Calculated properties

[DFT (PBEsol)] wurtzite AlAs in P63mc, (11-20) surface, 18.0 Å film: E_vac − E_CBM = 3.92 eV [lab value: AlAs (F-43m): electron affinity = 3.5 eV (approximate value)]
[DFT (LDA)] ordered In0.2Ga0.8As0.8Sb0.2 (010) surface in Cm, 6.2 Å film: E_vac − E_CBM = 4.75 eV
[DFT (LDA)] SbBO3 in P-1, two-dimensional structure, 1 layer: E_vac − E_CBM = 2.85 eV
[hybrid DFT (HSE06)] MgBe2P2 (11-20) surface in P-3m1, 7.3 Å film: E_vac − E_CBM = 3.42 eV
[HISS] gallium(II) oxide (100) surface in Immm, 9.8 Å film: E_vac − E_CBM = 3.04 eV
[HISS] Na2ThAg2Se4 in C2/m, (001) surface, 20.8 Å film: E_vac − E_CBM = 2.33 eV
[hybrid DFT (HSE06)] stannite Cu2HgGeTe4 (100) surface in I-42m, 12.3 Å film: E_vac − E_CBM = 4.56 eV
[DFT (r2SCAN)] pyrite-type magnesium ditelluride (110) surface, 7.4 Å film: E_vac − E_CBM = 3.81 eV